Simulation summary

Q: What does HSE06 on r2SCAN geometries give for a Ga atom (bonded to 5 O at 1.83 to 2.12 Å) in amorphous InGaZnO4 of low density (4.75 g/cm³) (defect-free, quenched sample 6) (remark: such values missed their lab check; a learned potential made the glass)?
A: The ⁷¹Ga quadrupole coupling constant (C_Q) is -18.5 MHz.

Task: estimate the ωB97M-V//ωB97X-D3(BJ) result for gaseous Ta(OEt)4 (name: tetraethoxotantalum) (remark: not checked against measurements).
Answer: ionization energy without geometry relaxation 6.24 eV, adiabatic ionization potential 4.31 eV, vertical electron affinity 0.12 eV, EA_ad 0.78 eV and first VDE of the corresponding monoanion 1.22 eV

Q: What does r2SCAN with half a core hole give for an O atom (neighbours Zn at 1.96 Å (which has 4 O), In at 2.02 Å (4 O), In at 2.12 Å (5 O)) in amorphous InGaZnO_x (In/Ga/Zn molar ratio 5/1/6) (pristine structure from quench run 3, 1 eV line broadening, absolute energy scale set by the measured peak of ZnO) (remark: such values missed their lab check; a learned potential made the glass)?
A: The location of the 5th of 5 maxima in the O K-edge absorption cross-section is 546.2 eV.

Q: What does rev-vdW-DF2//r2SCAN+rVV10 give for EtSH adsorbed on bare hexagonal La2O3(0001) (coverage 0.83 per nm², reacted: split into C2H5S (on La) and H (on O), 1 S-H bond opened) (remark: not checked against measurements; other products may be lower)?
A: The reactive adsorption energy relative to the gas-phase molecule (negative = exothermic) is -1.08 eV.

Q: What does r2SCAN+rVV10//rev-vdW-DF2 give for breakdown of CCHCHCHCCHC already adsorbed on iridium (111) into CHCCHCHCHC* and adsorbed C (remark: the same calculation in rev-vdW-DF2 missed its lab check)?
A: The activation energy from the adsorbed reactant is 2.00 eV.

Task: estimate the LAK + Boltzmann transport with a constant mean free path result for Ta5Ge3 (space group I4/mcm, #140) (after r2SCAN structural relaxation) (remark: the same calculation in r2SCAN missed its lab check; the mean Hall coefficient's sign depends on the scattering that is assumed).
Answer: 1/(e·abs(mean R_H)) at 295 K 0.468 ×10²² cm⁻³ and Hall mobility at 295 K normalized to a 1 nm mean free path 4.56 cm2/V·s

Task: estimate the r2SCAN+rVV10 result for AlMe2Cl adsorbed on bare Cu(110) (coverage 0.93 per nm², intact) (remark: this method missed its lab check; counts from the monomer, though the vapour can be largely dimers).
Answer: adsorption energy, negative when adsorption is favourable -2.03 eV

Q: What does HSE06 on r2SCAN+rVV10 geometries give for wurtzite ZnO with Ca on 8.33% of the cation sites (stress-free, one quasi-random Zn44Ca4O48 cell, lowest unconstrained path found for polarization reversal in 48 formula units)?
A: The calculated energy gap (at the transition state) is 2.8 eV.